1. ScAgSe₂ in C2/m: HSE06 minimum nearest-neighbour distance for Ag 2.588 angstrom